{"compound": "amorphous InGaZnO4 (cooled at 3 K/ps)", "system": "O atom (bonded to 2 In and 1 Ga; 1.77 Å from the defect) at interstitial H (charge +1; as a hydroxyl; nearest metals In at 2.3 Å, Zn at 2.4 Å, Zn at 2.4 Å, Ga at 2.7 Å and In at 2.8 Å)", "method": "r²SCAN", "remark": "not checked against measurements; a learned potential made the glass; includes a lasting rearrangement of the glass; without the cell's charged background, about 0.2 eV higher per unit of positive charge; with the core hole its sign may differ", "O 1s XPS binding energy shift (initial-state approximation) referenced to the mean of all O sites in the defect-free film [eV]": -0.69, "ΔEB(O 1s, initial state) with respect to the same site in the defect-free cell [eV]": 0.17}